| Formula | Case | Theory | Remark | Average tail tilt angle from the surface normal [deg] |
|---|---|---|---|---|
| bare hexagonal La2O3(0001) | ordered monolayer of the phosphonic acid C18H39O3P (R-PO(OH)2 → RPO3H* + H*, R = octadecyl, H* on a surface anion), 4.99 molecules per nm², 2 per cell | rev-vdW-DF2 | this kind of calculation missed its lab check; such tilts were far too large; protons moved, so the layer isn't quite the equation's product; includes a rearrangement of the surface | 39.5 |
| bare (111)-oriented rhodium surface | ordered monolayer of the thiol C12H10S (R-SH → RS* + ½ H2, R = biphenyl-4-yl), 4.02 molecules/nm², 2 per cell | rev-vdW-DF2 | this kind of calculation missed its lab check; such tilts were far too large | 35 |